First-principles data

* FeBiO4 (I41/a), at 3 GPa: HSE06 (remark: doubtful: the run may have ended in a false, metastable or unconverged electronic or spin state) calculated E_g 0.00 eV